DFT results

transition-state theory on optB88-vdW//r2SCAN+rVV10 run on OH-terminated amorphous Al₂O₃ (7.2 OH nm⁻²), reaction [C4H9O3P]H* + Mo(NtBu)2(NMe2)2 → [C4H9O3P]Mo(NtBu)2(NMe2)* + HNMe2 (Mo(NtBu)2(NMe2)2 = bis(tert-butylimido)bis(dimethylamido)molybdenum) at a full inhibitor layer of butylphosphonic acid (bound by BuPO3H2 + OH* → PC4H10O3* + H2O; 5.4 per nm²), less one molecule per cell,, surface cell area 1.11 nm², p = 10 Pa (remark: not checked against measurements; a chelated product may be lower; an upper limit; crowded by its periodic images; one patch of a glass that a learned potential made; the reference layer relaxed to a lower form; the slab has a lower form; with estimated vibrations) finished: lg(r_net / s⁻¹) per site, competing pathways excluded, T = 150 °C = 4.2, lg(r_net / s⁻¹) per site, competing pathways excluded, T = 250 °C = 4.1, lg(r_net / s⁻¹) per site, competing pathways excluded, T = 350 °C = 4.1